We ran LDA on r²SCAN+rVV10 geometries on a short-circuited Pt(111)/wurtzite Al0.67Sc0.33N(0001)/Pt(111) capacitor (8 cation planes thick, ordered alloy with zigzag chains of the rarer cation, fcc Pt strained to fit the film, abrupt single-domain model, polarized from bottom to top, with one added N atom in the layer of cation plane 6 from the bottom, one per 55 Å², neutral cell) (remark: not checked against measurements) and found that its uncorrected E_form of the added N (reference N2, 0 K) is 2.35 eV.

We ran PBEsol on the band of the Si-O stretch of O bonded to Hf and Si (mixed with the Hf-O stretch of O bonded to Hf and Si; one mode per cell) at the reacting site before the step O-H* + O-HfCl3* → (O)2HfCl2* + HCl (earlier: HfCl4 binds at O-H and loses Cl as HCl) on OH/H-terminated Si(100)-(2×1) (one of each per dimer, all OH on the same side of the dimer row) (in-plane cell area of 1.2 nm²) and found that its harmonic wavenumber is 908 cm⁻¹.

We ran RPBE on r²SCAN geometries on substitutional Ir solute on the Re site at the (0001) deformation fault (I2) in hexagonal Re (P6_3/mmc, no. 194) (remark: not checked against measurements) and found that its segregation energy at the site closest to the fault plane (negative = bound) is 0.266 eV and its segregation energy at the lowest-energy site near the fault (negative = bound) is -0.001 eV.

When a shorted capacitor of tetragonal (P4mm) PbTiO3 (001) between Ru-ended RuAl(001) electrodes (16 cation planes thick, ending in TiO2 below and PbO above, CsCl-type RuAl strained to fit the film, abrupt single-domain model, polarized away from the top interface) is calculated with PBEsol with a finer k-mesh on r²SCAN+rVV10 geometries (remark: the same calculation in HSE06 missed its lab check; the electrode is strained by up to 8.0%; carriers spilled into the film in r2SCAN+rVV10, so barriers and fields reflect a pinned band edge, not the interface), the electron SBH at the interface on the tail side of the polarization vector is 0.30 eV, the electron SBH at the interface on the head side of the polarization vector is -0.16 eV, the hole Schottky barrier height with polarization pointing away from the interface is 1.37 eV and the hole injection barrier at the electrode to which the polarization points is 1.83 eV.

When Mo_i diffusion in cubic HfC (Fm-3m, no. 225) is calculated with HSE06 on r²SCAN geometries (remark: not checked against measurements; a hybrid on so coarse a k-mesh is unreliable in a metal), the 3D migration barrier is 1.22 eV.

When a Ga atom (bonded to 5 O; 3.27 Å from the defect) at interstitial H (charge +1; as a hydroxyl; nearest metals In at 2.6 Å, In at 2.8 Å, In at 2.8 Å, Ga at 3.3 Å and In at 3.6 Å) in amorphous indium-gallium oxide (2:1 In:Ga) is calculated with HSE06 on r²SCAN geometries (remark: such values missed their lab check; a learned potential made the glass), the ⁷¹Ga C_Q is 21.9 MHz.

We ran r²SCAN+rVV10//rev-vdW-DF2 on the surface reaction HCOOH* → HCOO* + H* over Rh(111) in the presence of 1.3 adsorbed acac groups per nm² (1.57 nm² cell, acac: acetylacetonate) (remark: not checked against measurements; the slab's lower magnetic state isn't used) and found that its reaction energy E_rxn, non-interacting separate adsorbates is -0.81 eV.

When clean amorphous Al2O3 with adsorbed SiH2Cl2 (coverage 0.90 × 10¹⁴ cm⁻², molecular state) is calculated with rev-vdW-DF2//r²SCAN+rVV10 (remark: not checked against measurements; one small patch, and a learned potential made the glass; at best metastable, as a reacted form is lower in r2SCAN+rVV10), the adsorption energy (negative if bound) is -0.58 eV.

When a Ga atom (bonded to 4 O; 2.39 Å from the defect) at interstitial H (charge +1; as a hydroxyl; nearest metals Ga at 2.4 Å, Zn at 2.6 Å, Ga at 2.6 Å, Zn at 3.1 Å and Ga at 3.1 Å) in amorphous gallium-zinc oxide (5:1 Ga:Zn) is calculated with LAK on r²SCAN geometries (remark: such values missed their lab check; a learned potential made the glass; includes a lasting rearrangement of the glass), the ⁷¹Ga C_Q is 27.5 MHz.

When the silicon–carbon complex (Si_Hf–C_O) in monoclinic HfO2 (O site with Hf coordination number 3 and average bond distance 2.08 Å, supercell moment 1 μB for charge +3, 0 μB for charge +2) is calculated with r2SCAN (remark: it has rearranged away from the named sites; such barriers missed their lab check, and real ones can be far lower), the electron capture barrier Eb (classical, CCD, initial charge state q = +3) is 0.52 eV and the Marcus barrier for electron capture in charge state +3 is 0.34 eV.

We ran r²SCAN+rVV10 on a single Mg adatom on Ir(111) and found that its adatom–Ir bond length (shortest) at the lowest-barrier diffusion transition state is 2.53 Å, its transition-state height above the clean surface's topmost atom, for the lowest-barrier hop is 2.10 Å, its net Bader charge at the saddle point of the lowest-energy hopping path is 1.39 e and its absolute Hirshfeld spin moment of the adatom at the saddle point of the easiest hop is 0.00 Bohr magnetons.

When a Si vacancy with 2 N in place of 2 C beside it near the interface of nitrided SiO2 on the polar faces of 4H-SiC (3.2 Å into the 4H-SiC from interface 1, the Si face, (0001), of 4H-SiC against nitrided SiO2) is calculated with r2SCAN (remark: one site in one model; the same calculation in HSE06 missed its lab check), the defect level (-1/-2) above EV of 4H-SiC is 1.83 eV.